First-principles data

crystal, space group, functional, result
Cu2CdGeSe3S, Cm, r2SCAN meta-GGA, band gap's slope at 300 K (by thermal expansion) -0.10 meV/K; band gap's zero point shift (by thermal expansion) -18 meV; band gap's shift at 300 K (by thermal expansion) -36 meV
Li7O6Ta, "R3, No. 146", r2SCAN meta-GGA, band gap's slope at 300 K (by vibrations at a fixed lattice) -0.72 meV/K; band gap's zero point shift (by vibrations at a fixed lattice) -853 meV; band gap's shift at 300 K (by vibrations at a fixed lattice) -962 meV
Sn3GeO8, Immm, r2SCAN meta-GGA, band gap's slope at 300 K (by vibrations at a fixed lattice) -0.36 meV/K; band gap's zero point shift (by vibrations at a fixed lattice) -317 meV; band gap's shift at 300 K (by vibrations at a fixed lattice) -368 meV
K2NiF4-type barium orthostannate, -, r2SCAN meta-GGA, band gap's slope at 300 K (by vibrations at a fixed lattice) -0.82 meV/K; band gap's zero point shift (by vibrations at a fixed lattice) -424 meV; band gap's shift at 300 K (by vibrations at a fixed lattice) -557 meV
MoN4Zn3, "Pmn2_1, No. 31", r2SCAN meta-GGA, band gap's slope at 300 K (by vibrations at a fixed lattice) -0.39 meV/K; band gap's zero point shift (by vibrations at a fixed lattice) -240 meV; band gap's shift at 300 K (by vibrations at a fixed lattice) -307 meV
Ba3SbP, P21/c, r2SCAN meta-GGA, band gap's slope at 300 K (by vibrations at a fixed lattice) -0.59 meV/K; band gap's zero point shift (by vibrations at a fixed lattice) -123 meV; band gap's shift at 300 K (by vibrations at a fixed lattice) -251 meV
Mg3Nb2O8, "C2/m, No. 12", r2SCAN meta-GGA, band gap's slope at 300 K (by vibrations at a fixed lattice) -0.82 meV/K; band gap's zero point shift (by vibrations at a fixed lattice) -786 meV; band gap's shift at 300 K (by vibrations at a fixed lattice) -907 meV
CrVO4-type indium vanadate, -, r2SCAN meta-GGA, band gap's slope at 300 K (by vibrations at a fixed lattice) -0.67 meV/K; band gap's zero point shift (by vibrations at a fixed lattice) -471 meV; band gap's shift at 300 K (by vibrations at a fixed lattice) -586 meV
Hf3ZrO8, I-42m, r2SCAN meta-GGA, band gap's slope at 300 K (by vibrations at a fixed lattice) -0.55 meV/K; band gap's zero point shift (by vibrations at a fixed lattice) -443 meV; band gap's shift at 300 K (by vibrations at a fixed lattice) -530 meV
Mg3CdTe4, P-43m, r2SCAN meta-GGA, band gap's slope at 300 K (by thermal expansion) -0.02 meV/K; band gap's zero point shift (by thermal expansion) -14 meV; band gap's shift at 300 K (by thermal expansion) -12 meV
LiInS2, Pna21, r2SCAN meta-GGA, band gap's slope at 300 K (by thermal expansion) -0.12 meV/K; band gap's zero point shift (by thermal expansion) -21 meV; band gap's shift at 300 K (by thermal expansion) -42 meV
ZnWO4, P2/c, r2SCAN meta-GGA, band gap's slope at 300 K (by vibrations at a fixed lattice) -0.47 meV/K; band gap's zero point shift (by vibrations at a fixed lattice) -408 meV; band gap's shift at 300 K (by vibrations at a fixed lattice) -487 meV